InGaZnO₄ in a low-density amorphous state at 5.53 g/cm³, O atom (bonded to 2 In and 1 Ga at 1.81 to 2.14 Å), pristine, quenched model 1 by HSE06 on r2SCAN geometries (remark: such values missed their lab check; a learned potential made the glass) => ¹⁷O quadrupolar coupling constant C_Q 5.17 MHz
gas-phase reaction WF6 + HOSiH2OSiH2OH → W(OSiH2OSiH2OH)F5 + HF, path: proton relay through the neighboring OH; second reactant: a molecular model of a pair of neighbouring silanols; surface modeled: silica by transition-state theory with Eckart tunneling on r2SCAN-D4//ωB97X-D3(BJ) (remark: not checked against measurements; the direct proton transfer may be lower) => log10 of the high-pressure-limit rate constant (cm³ molecule⁻¹ s⁻¹) at 100 °C -22.9, log10 of the high-pressure-limit rate constant (cm³ molecule⁻¹ s⁻¹) at 200 °C -21.6, log10 of the high-pressure-limit rate constant (cm³ molecule⁻¹ s⁻¹) at 300 °C -20.8, log10 of the high-pressure-limit rate constant (cm³ molecule⁻¹ s⁻¹) at 400 °C -20.2
amorphous indium-gallium oxide (3:1 In:Ga), nearest metal to an H on metal at an O vacancy holding two H (charge 0) by r2SCAN ΔSCF (remark: not checked against measurements; a learned potential made the glass) => Ga 2p BE shift vs. the defect-free film's Ga mean (average of 6 Ga sites) -0.16 eV, Ga 2p BE shift vs. the defect-free film's Ga mean (lowest of 6 Ga sites) -0.73 eV, highest gallium 2p binding-energy shift among the 6 sites occupied by gallium, with that element's mean in the defect-free film taken as zero 0.17 eV, 1-standard-deviation spread of the Ga 2p XPS chemical shift over the 6 sites at which that atom is gallium 0.32 eV
Zn-doped polar orthorhombic Hf₀.₅Zr₀.₅O₂ (Pca2₁) with Zn on 6.25% of cation sites and charge-compensating vacancies on 3.12% of O sites, zero pressure, single Hf₁₅Zr₁₅Zn₂O₆₂ SQS realization, uniform (no nucleation or domain walls) switching via Pbcm with through-plane O displacement past the cations by r2SCAN+rVV10 => average anion displacement during polarization switching, measured against the cations 0.753 Å, effective charge of an anion over its travel -1.99 e
Si–O bond-breaking reaction of the SiO₂ model cluster Si(OSiH₃)₃-OH with HF and HCl in water, 3 extra explicit H2O, [preassociated etchant] = 1 M, associative mechanism by ωB97M-V/SMD//B3LYP-D4 (remark: this method missed its lab check) => complexation free energy at 25 °C (reactant complex minus separated reactants) 23.4 kJ/mol, activation free energy ΔG‡ from the isolated reactants to TS1 at 25 °C (H transfer with formation of the Si-F bond) 63.4 kJ/mol, G(first intermediate, adduct) − G(separated reactants) at 25 °C 45.5 kJ/mol, second-intermediate free energy referenced to the free reactants (adduct, 25 °C) 40.4 kJ/mol, free energy of adduct intermediate IM3 with respect to the isolated reactants at 25 °C 40.3 kJ/mol, free energy ΔG of the fourth reaction intermediate referenced to infinitely separated reactants (adduct, 25 °C) 32.2 kJ/mol
RhSi (Pnma, orthorhombic), Ge dopant on a Si site by r2SCAN + defect scattering theory (remark: not checked against measurements; only the initial slope, as a whole at.% may add far less) => average residual resistivity per at.% over crystal directions, dilute limit 8.77 μΩ cm per at.%, specific residual resistivity along the a axis (dilute limit) 19.1 μΩ cm per at.%, dρ_0,b/dc (c → 0) 1.38 μΩ cm per at.%, Δρ0,c per at.% in the dilute limit 5.86 μΩ cm per at.%
amorphous Al₂O₃ with a surface OH density of 7.2 nm⁻², Al atom (bonded to 3 C, and to O of the surface) of intact adsorbed AlEt3, coverage = 0.90/nm2 by r2SCAN ΔSCF on r2SCAN+rVV10 geometries (remark: its lab check passed, but had no case like this; one small patch, and a learned potential made the glass; the surface is metastable, as it has a lower form) => Al 2p3/2 BE shift from the substrate signal -2.33 eV, Al 2p3/2 core-level shift excluding final-state screening, relative to the same line of the substrate -2.24 eV, core-hole screening contribution to the Al 2p3/2 BE shift relative to the substrate signal -0.09 eV
Si, interstitial Sc atom, ground-state configuration in each charge state by HSE06 hybrid DFT => elastic dipole P at charge +3, Fermi level at the valence band maximum, with Pij = P δij (positive for expansion of the host) 11.0 eV
clean m-HfO₂(1̄11), C atom (bonded to 3 H and C; 1.9 Å above the adsorbate-free surface's top heavy atom; one of 2 alike) of intact adsorbed AlEt3, coverage = 0.76/nm2 by r2SCAN ΔSCF on r2SCAN+rVV10 geometries (remark: not checked against measurements) => ΔBE(C 1s) vs. C bonded to 3 H and C in AlEt3(g) -0.64 eV, initial-state part of the C 1s shift (relative to C bonded to 3 H and C in gaseous AlEt3) 0.64 eV, final-state (screening) part of the C 1s shift (relative to C bonded to 3 H and C in gaseous AlEt3) -1.28 eV
reaction TiBr₄* + AlI₂* → AlBrI₂* + TiBr₃* on the Al-terminated Al₃Ti(110) surface by optB88-vdW//rev-vdW-DF2 (remark: the same calculation in rev-vdW-DF2 missed its lab check; the program warned about an electronic state; further bonds break past the saddle) => ΔE‡ from the separately adsorbed reactants 0.29 eV
•Si≡Si_3 centre near the interface of Si(001)/SiO₂/HfO₂, 0.6 Å into the Si from interface 4, the lower (001) face of Si against SiO2, total charge 0, reaction: Si• + HF → Si-F + H by r2SCAN + transition-state theory with a kT/h prefactor (remark: one path at one site in one model; the released atom ends up bonded, not free; not checked against measurements) => log10 k_−1 (k_−1 in s⁻¹, reverse step, ZPE-corrected) at 125 °C -3.7, log10 k_−1 (k_−1 in s⁻¹, reverse step, ZPE-corrected) at 400 °C 3.3
GaN, Ca dopant on a Ga site, net magnetization 1 μB (q = 0), 0 μB (q = -1) by DD-r2SCAN + one-dimensional multiphonon theory with HSE06 coupling (remark: from an extrapolated curve; near or past the s-wave limit, so it only shows fast capture; such values missed their lab check badly, and real capture can be far faster) => direct multiphonon hole capture cross-section at 300 K, charge state -1 2.6e-13 cm²
freestanding Hf₀.₅Zr₀.₅O₂ membrane with (112) faces and 8 cation layers, derived from the tetragonal P42/nmc polymorph, indexing cell 3.6 × 3.6 × 5.2 Å, alternate-plane Hf/Zr order, adsorbate per face: 1 O as peroxide per 37 Å² by one-shot HSE06 on r2SCAN+rVV10 orbitals and geometries (remark: this method missed its lab check; the k-mesh can miss a band edge) => ionisation energy from the bulk band edge (mean of both faces) 8.30 eV
B₄C (Cm, monoclinic), interstitial Cr atom by r2SCAN meta-GGA => minimum Cr–C interatomic distance in charge state +3 2.03 Å, minimum Cr–C interatomic distance in charge state +2 2.03 Å, minimum Cr–B interatomic distance in charge state 0 1.86 Å, minimum Cr–B interatomic distance in charge state -2 1.91 Å
Si-Si bond cleavage in SiHF₂-SiH₃ (a cluster model of silicon) by OH⁻ in aqueous solution, microsolvated by 3 extra waters, 1 mol/L etchant, associative route by r2SCAN-D4/SMD//B3LYP-D4 (remark: this method missed its lab check; the change with temperature is unreliable) => base-10 logarithm of the per-bond Eyring rate in s⁻¹ at 80 °C and an etchant concentration of 1 mol L⁻¹ 6.6
clean (110) surface of tungsten, full inhibitor layer of acetone (bound by acetone → C3H5O* + ½ H2), 4.7 molecules per nm² in a 1.48 nm² surface cell by RPBE//r2SCAN+rVV10 (remark: r2SCAN+rVV10 missed its lab check on layers' densities and losses) => average ΔE of reaction per molecule -0.12 eV, reaction energy for re-adsorption of the most weakly bound molecule 0.37 eV